DFT results

## shorted MFM capacitor with a Pca21 ZrO₂(001) ferroelectric layer and SrVO₃(001) electrodes (VO₂ termination), 8 cation planes thick, cubic perovskite SrVO3 strained to fit the film, abrupt single-domain model, polarization counted from cubic fluorite, planes counted from the interface that the polarization points away from
r2SCAN+rVV10 results
remark: not checked against measurements; the electrode is strained by up to 6.3%; an electrode reconstructed
average Bader charge of the cations in cation plane 7: 2.69 e
average Bader charge of the cations in cation plane 8: 2.66 e

## Si (Fd-3m), perfect 60° dislocation, Burgers vector 1/2⟨110⟩, line along ⟨110⟩, glide plane (111), core structure: glide set, with a 5/7 ring and its core atoms paired along the line, dipole array with cores 18 Å apart
DFT-r2SCAN results
remark: not checked against measurements; depends a little on where the elastic correction puts the line
Ec at r0 = b: 0.240 eV/Å

## gas-phase reaction Mo(NtBu)2(OiPr)2 → Mo(NtBu)2H(OiPr) + Me2CO
transition-state theory on r2SCAN-D4//PBE0-D3(BJ) results
remark: not checked against measurements; the saddle lies below the separated products
log10(k∞/s⁻¹) at 200 °C: -2.8
log10(k∞/s⁻¹) at 300 °C: 0.1
log10(k∞/s⁻¹) at 400 °C: 2.2

## Ta (Im3̄m), isobaric, 4 GPa hydrostatic pressure
DFT-PBEsol results
unit cell dimension a: 3.260 angstrom
measured: Ta (bcc, Im-3m) at ambient pressure: a = 3.3 Å (298 K)

## V₂N (P3̄1m), copper-on-nitrogen substitution (Cu_N), lowest-energy inequivalent site
DFT-r2SCAN results
remark: not checked against measurements
defect formation energy of dissolved Cu, chemical potentials set by bulk Cu and N₂: 6.82 eV

## PhSH adsorbed on W(110), with half a layer of O in threefold hollows (2×1), molecularly adsorbed at 0.88 per nm²
r2SCAN+rVV10 results
min. d(S–W), adsorbate S to surface W: 2.62 angstrom
largest change in S-C bond length on adsorption: 0.021 angstrom

## a-InGaZnO (In:Ga:Zn = 4:2:3), O atom (bonded to 1 In and 2 Zn; 3.48 Å from the defect) at an O vacancy holding two H (charge +2; as one H on metal and a hydroxyl; the missing O was bonded to 3 In; nearest metals In at 2.0 Å, In at 2.2 Å, In at 2.2 Å, Ga at 3.0 Å and Zn at 3.1 Å)
DFT-r2SCAN results
remark: not checked against measurements; a learned potential made the glass; without the cell's charged background, about 0.2 eV higher per unit of positive charge; with the core hole its sign may differ
O 1s BE shift (initial state only) vs. mean O BE of the defect-free film: 0.06 eV
initial-state contribution to the O 1s binding energy shift, referenced to the same atom with no defect present: 0.25 eV

## NbNiGe (Pnma), relaxed using the r2SCAN functional, b the shortest axis and c the longest
LAK + Boltzmann transport with a constant mean free path results
remark: not checked against measurements
three-axis average of the transverse orbital MR at a field-mean free path product of 100 T nm: 2.1 %
three-axis average of the transverse orbital MR at a field-mean free path product of 1000 T nm: 43 %
orbital LMR at B × MFP = 100 T nm (mean of three axes): 1.3 %
orbital LMR at B × MFP = 1000 T nm (mean of three axes): 22 %

## hydroxylated α-Al₂O₃(0001) (15.3 nm⁻² bridging OH) with 15.3 nm⁻² of the OH exchanged for Cl, 1.37 nm^2 surface supercell
r2SCAN+rVV10 results
remark: a rebuilt layer, which a real surface needn't reach
average Bader charge on added Cl atoms coordinated to 2 Al: -0.84 e
d(Cl-Al), mean for added Cl bonded to 2 Al: 2.322 angstrom

## reaction HfF₃Cl(g) → HfF₃(g) + Cl(g)
CCSD(T)//ωB97X-D3(BJ) results
remark: not checked against measurements
bond cleavage energy at 0 K: 5.29 eV

## gaseous GeCl2(OMe2), name: dichloro(dimethyl ether)germanium
ωB97M-V//ωB97X-D3(BJ) results
Ge-centred 4p character of the orbital holding the additional electron in the fragmented anion: 85 %
Cl-centred 3p character of the orbital holding the additional electron in the fragmented anion: 12 %
⟨r²⟩^(1/2) of the extra electron's orbital in the dissociated anion: 1.9 angstrom

## gaseous tetrakis(diethylamido)zirconium (Zr(NEt2)4), C atom (bonded to 2 H, N and C; one of 8 alike), isolated molecular species
HSE06 ΔSCF on r2SCAN+rVV10 geometries results
remark: its lab check passed, but lacked some of these elements
C 1s photoelectron peak position on a vacuum-referenced binding-energy scale calibrated with one experimental line: 290.73 eV
carbon 1s core-electron binding energy shift (ΔCEBE) from C bonded to 4 H in gaseous CH₄: -0.11 eV

## InAl7N8 (Cm), Er on Al's site, an ordered alloy, on the 2a site with 4 N neighbours at a mean 1.91 Å
DFT-HSE06 results
remark: this charge state isn't settled
minimum Er–N interatomic distance in charge state 0: 2.16 angstrom
Δr(Er) from the lattice site, q = 0: 0.04 angstrom

## amorphous In-Ga-Zn oxide (In:Ga:Zn = 2:1:3), O atom (bonded to 4 In; 3.26 Å from the defect) at interstitial H (charge -1; as H on metal; nearest metals Zn at 1.7 Å, In at 2.0 Å, Zn at 3.0 Å, In at 3.0 Å and Zn at 3.5 Å)
DFT-r2SCAN results
remark: such values missed their lab check; a learned potential made the glass; usually not the lowest form at this charge; the sign means little, as η is near 1
oxygen-17 quadrupolar coupling C_Q: -1.40 MHz
ηQ: 0.96

## gaseous MoCl5(OH), name: pentachloro(hydroxo)molybdenum
ωB97X-D3(BJ) results
largest angle subtended at Mo by Cl and O: 162 degrees

## Cu(C₃H₂O₄)(OH)(H₂O)₂⁻ (aq), square pyramidal, doublet, ligand bound by 2 carboxyl O; ligand, in any protonation state: malonate
ωB97M-V/SMD//B3LYP-D4 with 12 explicit outer waters results
Σq_IAO(outer H2O): -0.31 e

## Cu(100) with 1.0 Br per nm² on its terrace, etch step *CuBr + *Br → CuBr2(g) (the Cu is an adatom, and takes Br from the terrace), 1.01 nm² cell
r2SCAN+rVV10 results
ΔZPE of the barrier: 0.00 eV

## a-InGaZnO₄ (cooling rate 3 K/ps), Ga atom (bonded to 4 O; 3.72 Å from the defect) at an O vacancy (charge +2; the missing O was bonded to 2 Ga and 2 Zn; nearest metals Ga at 2.1 Å, Zn at 2.2 Å, Zn at 2.3 Å, Ga at 2.3 Å and In at 3.4 Å)
DFT-r2SCAN results
remark: not checked against measurements; a learned potential made the glass; without the cell's charged background, about 0.2 eV higher per unit of positive charge; with the core hole its sign may differ
Ga 1s BE shift (initial state only) vs. mean Ga BE of the defect-free film: 0.43 eV
initial-state contribution to the Ga 1s binding energy shift, referenced to the same atom with no defect present: 0.30 eV

## gaseous Te(NHMe)2, name: bis(methylamido)tellurium
binary-encounter-Bethe (BEB) theory on Hartree-Fock orbitals with an ωB97M-V threshold results
remark: not checked against measurements
total electron-impact ionization cross section at 70 eV: 15.2 Å²
total electron-impact ionization cross section at 100 eV: 14.6 Å²
total electron-impact ionization cross section at 200 eV: 11.3 Å²
total electron-impact ionization cross section at 500 eV: 6.55 Å²
total electron-impact ionization cross section at 1000 eV: 3.94 Å²

## SiOCH, modeled as methylated amorphous SiO₂ with 2.8 Si-CH₃ and 1.4 OH per nm², SiH2I2 adsorbed on a full inhibitor layer of (dimethylamino)trimethylsilane (bound by SiMe3(NMe2) + H* → SiC3H9* + C2H7N; 0.7 per nm²), simulation cell cross-section 1.45 nm²
ωB97M-V//r2SCAN+rVV10 results
remark: not checked against measurements; one patch of a glass that a learned potential made; the slab may have a lower form
energy change on adsorption of the intact molecule (negative if bound): -0.64 eV

## isolated neutral Sb–I atom pair, lowest-lying electronic state obtained
scalar-relativistic r2SCAN results
energy separation of the two lowest-lying electronic configurations found at an internuclear distance of 0.35 Å: 0.57 eV
energy separation of the two lowest-lying electronic configurations found at an internuclear distance of 0.4 Å: 0.81 eV
energy separation of the two lowest-lying electronic configurations found at an internuclear distance of 0.45 Å: 0.97 eV
energy separation of the two lowest-lying electronic configurations found at an internuclear distance of 0.6 Å: 0.41 eV
energy separation of the two lowest-lying electronic configurations found at an internuclear distance of 0.7 Å: 0.01 eV
energy separation of the two lowest-lying electronic configurations found at an internuclear distance of 0.8 Å: 0.09 eV

## one Ni adatom on free-standing monolayer 1H-MoS₂ with three vacant S columns around one ring
RPBE on r2SCAN+rVV10 geometries results
remark: the same calculation in r2SCAN+rVV10 missed its lab check
adsorption energy at the most stable site, relative to the isolated atom (positive = bound): 4.09 eV
ETS (through-sheet penetration, free atom = 0): -3.12 eV
relative energy of the deepest site (zero: adatom on pristine sheet): -1.44 eV
energy of the penetration transition state referenced to the adatom on the pristine sheet: -0.47 eV

## gas-phase silyl group transfer between NiCl₂ and Si₂H₆ producing Ni(SiH₃)Cl and SiH₃Cl
PW6B95-D3(BJ)//ωB97X-D3(BJ) (ωB97X-V for some structures) results
remark: not checked against measurements
enthalpy of activation at 298 K (triplet pathway, from separated reactants): 36.1 kJ/mol

## (0001) surface of β-Si₃N₄ bearing 6.0 NH₂ and 6.0 NH per square nanometer, band of the antisymmetric N-H stretch of weakly hydrogen-bonded NH2 bonded to Si (2 modes per cell) at the reacting site after the step N-H* + Hf(MeCp)2Me(OMe) → N-Hf(MeCp)2(OMe)* + CH4, supercell cross-section 1.5 nm²
r2SCAN+rVV10 results
remark: the product may have lower forms
average length of the stretching bonds: 1.012 angstrom
longitudinal interatomic force constant (Cartesian IFC) of the bond: 41.7 eV/Å²
hydrogen-bond length from H to N or O: 2.30 Å

## isolated neutral Sc–Rb atom pair, zero of energy at infinitely separated atoms, lowest electronic state obtained
scalar-relativistic r2SCAN results
remark: not checked against measurements
pair potential V(r) at r = 0.25 Å: 8356.7 eV
pair potential V(r) at r = 0.3 Å: 5481.1 eV
pair potential V(r) at r = 0.35 Å: 3816.1 eV
pair potential V(r) at r = 0.4 Å: 2657.3 eV
pair potential V(r) at r = 0.45 Å: 1874.3 eV
pair potential V(r) at r = 0.5 Å: 1365.5 eV

## H-adsorbed Ni(110) (θ = 5.9 H/nm², initially adsorbate-free surface), reaction H(g) → H(surface), 0.68 nm^2 surface supercell
rev-vdW-DF2//r2SCAN+rVV10 results
remark: r2SCAN+rVV10 missed its lab check; its electronic state is in doubt
mean energy change of the reaction on going from zero to this coverage: -2.87 eV

## isolated neutral Tc–Sn atom pair, zero of energy at infinitely separated atoms, lowest electronic state obtained
scalar-relativistic r2SCAN results
remark: not checked against measurements
pair potential V(r) at r = 0.35 Å: 8438.1 eV
pair potential V(r) at r = 0.4 Å: 5789.8 eV
pair potential V(r) at r = 0.45 Å: 4152.1 eV
pair potential V(r) at r = 0.5 Å: 3080.4 eV
pair potential V(r) at r = 0.6 Å: 1766.8 eV
pair potential V(r) at r = 0.7 Å: 1018.9 eV

## polar Pca2₁ Hf₀.₅Zr₀.₅O₂ containing Sr on 3.12% of cation sites together with compensating O-site vacancies on 1.56% of O sites, (111) film, +3% biaxial strain, one Zr₁₆Hf₁₅SrO₆₃ SQS
r2SCAN+rVV10 results
Z*(Sr), mean: 2.61 e
Z*(Hf), mean: 5.22 e
Z*(Zr), mean: 5.29 e
Z*(O), mean: -2.63 e

## the gas-phase abstraction IrF6 + SiH3 → IrF5 + SiH3F
ωB97X-D3(BJ) results
remark: a ground state's spin is unsure
ΔrS(298 K, 1 bar): 35.8 J/(mol K)
zero-point energy correction to the reaction enthalpy: 6.1 kJ/mol

## monoclinic (P21/c) Hf0.5Zr0.5O2 with Y on 6.25% of the cation sites, Ga on 6.25% of the cation sites and compensating vacancies on 3.12% of the O sites, stress-free, one quasi-random Hf14Zr14Y2Ga2O62 cell
r2SCAN+rVV10 results
density: 7.591 g/cm3
effective polar vibrational mode frequency: 328 cm-1

## CHCHCCHO adsorbed on Ir(111)
optB88-vdW//rev-vdW-DF2 results
remark: the same calculation in rev-vdW-DF2 missed its lab check
reaction energy to form it from the gases CH₄, H₂O and H₂: 4.05 eV

## amorphous oxide of In and Zn in the atomic ratio 5:1, O atom (bonded to 4 In; 2.66 Å from the defect) at interstitial H (charge +1; as a hydroxyl; nearest metals In at 2.6 Å, In at 2.7 Å, In at 2.7 Å, In at 2.8 Å and In at 3.0 Å)
DFT-r2SCAN results
remark: not checked against measurements; a learned potential made the glass; without the cell's charged background, about 0.2 eV higher per unit of positive charge; with the core hole its sign may differ
O 1s BE shift (initial state only) vs. mean O BE of the defect-free film: 0.70 eV
initial-state contribution to the O 1s binding energy shift, referenced to the same atom with no defect present: 0.09 eV